DFT results

Se substituting for Cu (SeCu) in chalcopyrite CuBS2 (site fraction 1/8) was studied in DFT (r2SCAN), where its ΔE_sub equals 4.09 eV. Within hybrid DFT (HSE06), a neutral Ge-on-Pt antisite (site 2 of 2) in Ba2Pt6SnGe (C2/m) (30-atom cell, from the pure elements) (remark: doubtful: it includes the strain energy of another functional's geometry) is found to have an E_form of 1.03 eV. A (10-10) film of CuIn (about 11 Å thick, with Sn for the outermost In) was studied in DFT (r2SCAN), where its density of states N(E) averaged over approximately E_F ± 0.2 eV equals 0.336 states/eV per atom. The (100) facet of KMnCl3 (potassium manganese trichloride) (P4/mbm, #127) (3.4 Å thick) was studied in DFT (r2SCAN) (remark: not the ground state), where its conduction band minimum below the vacuum level equals 3.00 eV. The (10-10) surface of NiCuAl4 (P-3m1) (9.8 Å film) was studied in EAM (force field), where its surface energy γ equals 1.24 J/m2. Within r2SCAN+rVV10, Sr3Mn2O7 (I4/mmm) (remark: not the ground state) is found to have a largest local spin magnetic moment μ_spin of 2.557 μ_B. Within r2SCAN-L, Au3GaSn (P21/m, #11) (remark: doubtful: it includes the strain energy of another functional's geometry) is found to have an E_f of -0.07 eV atom⁻¹. The (100) facet of TiZnBi (I4/mmm, #139) (12.5 Å thick) was studied in DFT (PBEsol), where its density of states N(E) averaged over approximately E_F ± 0.2 eV equals 0.814 states/eV per atom. B2 IrAl (Pm-3m, #221) was studied in DFT (PBEsol) (remark: doubtful), where its density of states N(E) averaged over approximately E_F ± 0.4 eV equals 0.320 states/eV per atom. The (11-20) facet of BeCd3S2Te2 (R3m, #160) (4.2 Å thick) was studied in hybrid DFT (HSE06), where its mean NN distance equals 2.374 Å, its film thickness (nucleus to nucleus) equals 3.212 Å and its minimum atomic pair distance r_min equals 1.995 Å. Ba2Ag2NiO2Se2 (I4/mmm, #139) was studied in DFT (PBEsol), where its density of states N(E) averaged over approximately E_F ± 0.4 eV equals 0.539 states/eV per atom, its spin polarisation near the Fermi level equals -45.12 % and its largest local spin magnetic moment μ_spin equals 0.883 μ_B. Within OFR2, Sb substituting for Bi in Sc2PBi (P63/mmc) (1 in 8) is found to have a density of states N(E) averaged over approximately E_F ± 0.4 eV of 0.434 states/eV per atom.